Simulation summary

beta-Si3N4, (Ge_{Si}–V_{Si}) defect complex, charge -1, spin 1/2, about C1 symmetry, nucleus: N with 1 N at 1.48 Å, 1 Si at 1.76 Å and 1 Ge at 1.80 Å, part of the defect, 4.04 Å from the atom with the most spin by DD-PBE0 on HSE06 geometries (remark: the sign means little, as η is near 1) => ¹⁴N NQCC -6.86 MHz
GaN, Pt_{Ga}, charge 0, spin 3/2, about C3v symmetry, nucleus: N with 3 Ga at 1.93 to 1.94 Å and 1 Pt at 2.10 Å, 2.1 Å from the atom with the most spin, mean of 4 alike by r²SCAN on HSE06 geometries => ¹⁴N NQCC 1.15 MHz, ∫(ρ↑ − ρ↓) dV over the atom's Voronoi cell 0.296 electrons
Si2N2O [Cmc21, orthorhombic], N_{O}, charge 0, spin 1/2, about Cs symmetry, nucleus: N with 2 Si at 1.70 Å, part of the defect and with the most spin by r²SCAN on HSE06 geometries => ¹⁴N NQCC 5.24 MHz, ∫(ρ↑ − ρ↓) dV over the atom's Voronoi cell 0.791 electrons